{"formula": "Li2Zr3N4", "sg": "R-3m, rhombohedral", "xc": "r²SCAN", "theoretical density [g/cm^3]": 5.78, "formation energy ΔEcp relative to the most competing phases [meV per atom]": 14, "cohesion energy [eV per atom]": 5.96, "D(EF) [per eV per atom]": 0.23}